| crystal | symmetry | functional | net magnetic moment μ [μB/atom] |
|---|---|---|---|
| ScIrS<sub>3</sub> | R-3m | r2SCAN+rVV10 | 0.00 |
| Sc<sub>6</sub>Ir<sub>2</sub>B | Immm | DFT-r2SCAN | 0.00 |
| MnTiGeO6 | Pmn21 | r2SCAN+U | 0.00 |
| CoRuO<sub>2</sub>(BO<sub>3</sub>) | P-1 | r2SCAN+U | 0.00 |
| Ge<sub>2</sub>WSe<sub>7</sub> | Pc | DFT-r2SCAN | 0.00 |
| PbGe<sub>2</sub>O<sub>6</sub> | P-31m | DFT-r2SCAN | 0.00 |
| ZrVGe | P-62m | DFT-r2SCAN | 0.00 |
| ZrFe<sub>4</sub>Al<sub>8</sub> | I4/mmm | DFT-r2SCAN | 0.50 |
| LaHfO | Pmma | DFT-r2SCAN | 0.00 |
| Ti<sub>2</sub>Ge<sub>2</sub>O<sub>5</sub> | Pmma | r2SCAN+U | 0.00 |
| NaLi<sub>5</sub>Ba<sub>3</sub>Fe<sub>3</sub>Al<sub>3</sub>As<sub>8</sub>P | Pmmn | DFT-PBEsol | 0.00 |
| SrMg<sub>2</sub>O<sub>3</sub> | P4<sub>2</sub>/mnm | DFT-r2SCAN | 0.00 |